Within HSE06, sulfur replacing nitrogen paired with a nitrogen monovacancy (S_N–V_N) in alpha-gallium nitride (ground-state structure at each charge state q) (remark: the pair may not be bound; not checked against measurements) is found to have a min eig(P_ij), elastic dipole tensor, q = +2, E_F − E_VBM = 0 (positive for expansion) of 13.4 eV, a middle eigenvalue of the elastic dipole tensor, charge state +2, E_F at the valence band maximum (positive for lattice expansion) of 15.7 eV and a highest principal component of the elastic dipole tensor, P_max (charge state +2, Fermi level at the valence band maximum, positive for expansion of the host) of 18.3 eV. Scandium replacing hafnium paired with yttrium replacing hafnium (Sc_Hf–Y_Hf) in HfZrO4 (HZO) (Pc) (ordered alloy, lowest-energy configuration for each charge state) was studied in HSE06 (remark: the pair may not be bound; not checked against measurements), where its min eig(P_ij), elastic dipole tensor, q = -2, E_F − E_VBM = 0 (positive for expansion) equals 5.7 eV, its middle eigenvalue of the elastic dipole tensor, charge state -2, E_F at the valence band maximum (positive for lattice expansion) equals 12.8 eV and its highest principal component of the elastic dipole tensor, P_max (charge state -2, Fermi level at the valence band maximum, positive for expansion of the host) equals 16.4 eV. Arsenic replacing silicon paired with the carbon self-interstitial (As_Si–C_i) in 4H-silicon carbide (ground-state structure at each charge state q) was studied in DD-r2SCAN (remark: not checked against measurements), where its algebraically smallest eigenvalue of P_ij, the elastic dipole tensor, in the 0 charge state (positive if the crystal expands) equals 8.8 eV, its intermediate eigenvalue of the elastic dipole tensor in charge state 0 (positive for lattice expansion) equals 12.3 eV and its maximum eigenvalue of the elastic dipole tensor P_ij for q = 0 (positive = expansive) equals 39.8 eV. Magnesium replacing aluminum paired with silicon replacing aluminum (Mg_Al–Si_Al) in corundum (alumina) (ground-state structure at each charge state q) was studied in HSE06 (remark: not checked against measurements), where its algebraically smallest eigenvalue of P_ij, the elastic dipole tensor, in the 0 charge state (positive if the crystal expands) equals 1.4 eV, its intermediate eigenvalue of the elastic dipole tensor in charge state 0 (positive for lattice expansion) equals 1.4 eV and its maximum eigenvalue of the elastic dipole tensor P_ij for q = 0 (positive = expansive) equals 1.5 eV. Within DD-r2SCAN, a substitutional gold impurity paired with a substitutional antimony impurity (Au_Si–Sb_Si) in diamond cubic silicon (ground-state structure at each charge state q) (remark: the spin is unsure) is found to have a min eig(P_ij), elastic dipole tensor, q = +1, E_F − E_VBM = 0 (positive for expansion) of 1.6 eV, a middle eigenvalue of the elastic dipole tensor, charge state +1, E_F at the valence band maximum (positive for lattice expansion) of 9.1 eV and a highest principal component of the elastic dipole tensor, P_max (charge state +1, Fermi level at the valence band maximum, positive for expansion of the host) of 16.7 eV. Within DD-r2SCAN, carbon replacing silicon paired with zirconium replacing silicon (C_Si–Zr_Si) in low quartz (silica) (ground-state structure at each charge state q) (remark: not checked against measurements) is found to have an algebraically smallest eigenvalue of P_ij, the elastic dipole tensor, in the 0 charge state (positive if the crystal expands) of -7.1 eV, an intermediate eigenvalue of the elastic dipole tensor in charge state 0 (positive for lattice expansion) of -2.4 eV and a maximum eigenvalue of the elastic dipole tensor P_ij for q = 0 (positive = expansive) of 6.5 eV. Within HSE06, nitrogen replacing oxygen paired with phosphorus replacing silicon (N_O–P_Si) in HfSiO4 (hafnium silicate) (I4_1/amd) (ground-state structure at each charge state q) (remark: not checked against measurements) is found to have an algebraically smallest eigenvalue of P_ij, the elastic dipole tensor, in the 0 charge state (positive if the crystal expands) of -4.2 eV, an intermediate eigenvalue of the elastic dipole tensor in charge state 0 (positive for lattice expansion) of 0.2 eV and a maximum eigenvalue of the elastic dipole tensor P_ij for q = 0 (positive = expansive) of 0.3 eV. Within HSE06, aluminum replacing tin paired with gallium replacing tin (Al_Sn–Ga_Sn) in rutile tin dioxide (P4_2/mnm) (ground-state structure at each charge state q) (remark: the pair may not be bound; not checked against measurements) is found to have a min eig(P_ij), elastic dipole tensor, q = -2, E_F − E_VBM = 0 (positive for expansion) of -20.5 eV, a middle eigenvalue of the elastic dipole tensor, charge state -2, E_F at the valence band maximum (positive for lattice expansion) of -12.4 eV and a highest principal component of the elastic dipole tensor, P_max (charge state -2, Fermi level at the valence band maximum, positive for expansion of the host) of -12.0 eV. Within HSE06, fluorine replacing oxygen paired with niobium replacing hafnium (F_O–Nb_Hf) in baddeleyite-type hafnium oxide (ground-state structure at each charge state q) (remark: the supercell may bias an open shell's anisotropy; not checked against measurements) is found to have a min eig(P_ij), elastic dipole tensor, q = +1, E_F − E_VBM = 0 (positive for expansion) of -5.7 eV, a middle eigenvalue of the elastic dipole tensor, charge state +1, E_F at the valence band maximum (positive for lattice expansion) of -0.6 eV and a highest principal component of the elastic dipole tensor, P_max (charge state +1, Fermi level at the valence band maximum, positive for expansion of the host) of 1.5 eV. Tantalum in an interstitial position (Ta_i) in CaF2 (calcium fluoride) (Fm-3m) (ground-state configuration along the migration path) was studied in HSE06 (remark: the supercell may bias an open shell's anisotropy; not checked against measurements), where its min eig(P_ij), elastic dipole tensor, q = +2, E_F − E_VBM = 0 (positive for expansion) equals 9.8 eV, its middle eigenvalue of the elastic dipole tensor, charge state +2, E_F at the valence band maximum (positive for lattice expansion) equals 11.4 eV and its highest principal component of the elastic dipole tensor, P_max (charge state +2, Fermi level at the valence band maximum, positive for expansion of the host) equals 11.4 eV. Within HSE06, Cu on Zn's site next to N on O's site in wurtzite ZnO (P63mc) (in its lowest form at each charge) (remark: not checked against measurements) is found to have an algebraically smallest eigenvalue of P_ij, the elastic dipole tensor, in the 0 charge state (positive if the crystal expands) of -1.4 eV, an intermediate eigenvalue of the elastic dipole tensor in charge state 0 (positive for lattice expansion) of 0.0 eV and a maximum eigenvalue of the elastic dipole tensor P_ij for q = 0 (positive = expansive) of 2.0 eV. Within DD-r2SCAN, Si on As's site next to Si on As's site in zinc-blende GaAs (F-43m) (in its lowest form at each charge) is found to have a min eig(P_ij), elastic dipole tensor, q = -1, E_F − E_VBM = 0 (positive for expansion) of -5.1 eV, a middle eigenvalue of the elastic dipole tensor, charge state -1, E_F at the valence band maximum (positive for lattice expansion) of 1.1 eV and a highest principal component of the elastic dipole tensor, P_max (charge state -1, Fermi level at the valence band maximum, positive for expansion of the host) of 1.9 eV. Within r2SCAN, zinc replacing copper paired with an oxygen monovacancy (Zn_Cu–V_O) in cuprite (cuprous oxide) (ground-state structure at each charge state q) (remark: the supercell may bias an open shell's anisotropy; not checked against measurements) is found to have an algebraically smallest eigenvalue of P_ij, the elastic dipole tensor, in the 0 charge state (positive if the crystal expands) of -12.7 eV, an intermediate eigenvalue of the elastic dipole tensor in charge state 0 (positive for lattice expansion) of -12.4 eV and a maximum eigenvalue of the elastic dipole tensor P_ij for q = 0 (positive = expansive) of -12.0 eV. A substitutional tin impurity paired with the carbon self-interstitial (Sn_C–C_i) in C (carbon) (Fd-3m) (ground-state structure at each charge state q) was studied in DD-r2SCAN (remark: depends on the cell's size; the spin is unsure), where its algebraically smallest eigenvalue of P_ij, the elastic dipole tensor, in the 0 charge state (positive if the crystal expands) equals 57.8 eV, its intermediate eigenvalue of the elastic dipole tensor in charge state 0 (positive for lattice expansion) equals 66.0 eV and its maximum eigenvalue of the elastic dipole tensor P_ij for q = 0 (positive = expansive) equals 113.7 eV. Within PBEsol, molybdenum in an interstitial position (Mo_i) in Si2N2O (disilicon dinitride oxide) (Cmc2_1) (ground-state configuration along the migration path) (remark: a rival form or path lies close; the supercell may bias an open shell's anisotropy; not checked against measurements) is found to have a min eig(P_ij), elastic dipole tensor, q = +2, E_F − E_VBM = 0 (positive for expansion) of -10.0 eV, a middle eigenvalue of the elastic dipole tensor, charge state +2, E_F at the valence band maximum (positive for lattice expansion) of -3.7 eV and a highest principal component of the elastic dipole tensor, P_max (charge state +2, Fermi level at the valence band maximum, positive for expansion of the host) of 0.9 eV. Ni on Zn's site in zinc-blende ZnS (F-43m) (in its lowest form at each charge) was studied in r2SCAN (remark: not checked against measurements), where its min eig(P_ij), elastic dipole tensor, q = -1, E_F − E_VBM = 0 (positive for expansion) equals -4.5 eV, its middle eigenvalue of the elastic dipole tensor, charge state -1, E_F at the valence band maximum (positive for lattice expansion) equals -2.1 eV and its highest principal component of the elastic dipole tensor, P_max (charge state -1, Fermi level at the valence band maximum, positive for expansion of the host) equals -2.1 eV.